Simulation summary

Crystal & Space group & System & Theory & Remark & Result \\
\hline
GaAlSb$_2$ & P3m1, #156 & - & r²SCAN+D4 & - & calculated band gap 0.54 eV \\
TlInS$_3$ & R3m, #160 & +2% biaxial strain parallel to (0001) & r²SCAN+rVV10 & doubtful: the gap is so narrow that the bands may be crossed or inverted & calculated lowest direct bandgap 0.672 eV \\
Li2Y & Fd-3m & - & LDA & - & ν$_H$ 0.351; longitudinal sound velocity v$_l$ (polycrystalline) 3.900 km/s; transverse elastic wave velocity in the polycrystal 1.867 km/s; Debye temperature Θ$_D$ from the average sound velocity 223.9 K \\
ZnGePAs & P3m1, #156 & - & PBE+D3 & - & formation energy from the elements -0.16 eV atom⁻¹ \\
HfLu & P$\bar{6}$m2, #187 & - & LAK & - & DOS within ~0.2 eV of E$_F$ 1.098 states/eV per atom; average v$_F$ 3.057 10⁵ m/s \\
Sn$_2$GeSi & C2/m, #12 & +3% biaxial strain parallel to (100) & LDA & - & strain energy per atom 18.94 meV atom⁻¹; ⟨σ$_∥$⟩ (tension positive) 3.649 GPa \\
ZrAsBr & - & two-dimensional (2D) nanosheet, uniaxial strain ε$_{yy}$ = -1.2%, y in-plane and ⊥ shortest lattice vector & PBE & - & calculated lowest direct bandgap 1.644 eV \\
MgSnS$_2$ & - & two-dimensional (2D) nanosheet, uniaxially strained by +4% along a shortest lattice vector & r2SCAN & doubtful & hole eff. mass (directional harmonic avg.) 1.389 m0 \\
Nb8CN7 & C2/m & +0.5% uniaxial strain along [100] & r2SCAN & - & volume 10.7 Å^3/atom \\
SnSi$_3$CGe$_3$ & Cm, #8 & - & PBEsol & - & volume 19.7 Å^3/atom \\
Co$_2$ZrSi$_6$ & P$\bar{3}$m1, #164 & - & PET-OMat-S (machine-learned potential) & - & incompressibility 137 GPa \\
Li$_2$ClF & P4/mmm, #123 & - & AM05 & - & volume 13.0 Å^3/atom \\